Task: estimate the r2SCAN meta-GGA result for Na3(HSO4)(SO4) [P21/c].
Answer: energy above the ground-state hull 0.0 meV/atom, E_coh 4.24 eV atom⁻¹ and density 2.43 g cm⁻³

Task: estimate the r2SCAN+rVV10 shifted to the HSE06 gap result for Rb₅PSe₄F₂ [No. 38].
Answer: n (E ∥ a, λ = 589 nm) 1.89, nb(589 nm) 1.86 and nc(589 nm) 1.88

Q: What does r2SCAN meta-GGA give for CoNi2 [P-3m1]?
A: The bulk modulus is 220 GPa.

Q: What does r2SCAN meta-GGA give for the 121Sb Mössbauer spectrum of TaSnSb [No. 70]?
A: The isomer shift (IS) at the Sb site relative to InSb is 0.18 mm/s, the Sb Mössbauer quadrupole coupling constant e²qQ is 5.71 mm/s, the zz component of the Sb electric-field-gradient tensor in its principal axis system is -13.0 ×10²¹ V/m² and the quadrupole asymmetry parameter for antimony is 0.96.

Q: What does r2SCAN meta-GGA give for TiPd₅In₂ [No. 139]?
A: The mean atomic volume is 16 Å3/atom.

Task: estimate the r2SCAN meta-GGA result for Sr₆Ag₅ [No. 71].
Answer: shear elastic modulus 11.3 GPa, Young's modulus 29.6 GPa, negative ratio of transverse to axial strain 0.31, density 4.97 g cm⁻³, hydrostatic bulk modulus 26.4 GPa and A^U 0.27

Task: estimate the r2SCAN+rVV10 shifted to the HSE06 gap result for C₁₂H₈Cl₃NO₂S [No. 2].
Answer: n(589 nm) at 52° from the a axis 1.70, real part of the refractive index at 589 nm with the electric field 30° off the b axis 1.87 and n(589 nm) at 38° from the a axis 1.95

Q: What does r2SCAN meta-GGA give for Y₃ScMg [No. 12]?
A: The stiffness matrix element C46 is 0.4 GPa.